DFT results

crystal  system  theory  remark  binding energy of the reactant on the surface before reaction (negative if bound) [eV]  reaction energy from the separated reactants to the product, at the best site found [eV]
Si(111) with every top Si atom bearing a single F  etch step (*Si)3SiF + CF3(g) → (*Si)2SiF(CF3) + *Si• (CF3• breaking the Si-Si back bond), surface unit cell of 1.15 nm²  r2SCAN+rVV10  not checked against measurements  -0.19  -0.20